First-principles data

monoclinic Pb$_{2}$CdTeO$_{6}$ (P2$_{1}$/c) by HSE06 => calculated E$_{g}$^dir 3.35 eV
monoclinic Na$_{3}$H(OH)$_{2}$ (C2/m) by r²SCAN => formation energy from the elements -1.13 eV atom⁻¹
orthorhombic K$_{2}$CuP (Cmcm) by r2SCAN+rVV10 => magnetic moment 0.00 μ_B/atom
hexagonal K$_{2}$Pt$_{3}$Tl$_{5}$ (P6/mmm), (0001) slab by r²SCAN => surface formation energy 0.01 J/m²
cubic Pt$_{3}$Ga$_{7}$ (Im-3m) by r²SCAN => calculated energy gap 0.00 eV
triclinic In(SeO$_{4}$)(OH) (P-1) by r²SCAN => mass per unit volume 4.27 g cm⁻³, formation energy ΔE$_{cp}$ relative to the most competing phases -17 meV atom⁻¹, E$_{coh}$ 3.83 eV atom⁻¹
4H-SiC crystal grown at 1600 °C (anion share 1) with Al incorporated at 10^19.2 cm⁻³ by r2SCAN => log10 of the hole concentration in cm⁻³ 18.44, acceptor level above the valence band maximum 0.160 eV, log10 of the compensating charge density in cm⁻³ 12.71, log10 concentration at the solubility limit (at./cm³) 20.07, thermodynamic supersaturation -0.621 eV
tetragonal SrPt$_{2}$Ge$_{2}$ (I4/mmm), (1 0 0) slab by PBE => surface formation energy 0.71 J/m²